{"compound": "amorphous InGaZnO₄ generated with a cooling rate of 270 K/ps", "system": "O atom (bonded to 3 Ga; 3.04 Å from the defect) at an O vacancy holding two H (charge 0; as two H on metals; the missing O was bonded to 3 Zn; nearest metals Zn at 1.6 Å, Zn at 2.1 Å, Zn at 2.3 Å, Zn at 3.1 Å and In at 3.7 Å)", "method": "HSE06 on r2SCAN geometries", "remark": "such values missed their lab check; a learned potential made the glass", "oxygen-17 quadrupolar coupling C_Q [MHz]": 5.40}